DFT results

## Ti4NiCo3 in Im-3m
PET-OMat-S (machine-learned potential) results
cell volume per atom: 13 Å^3/atom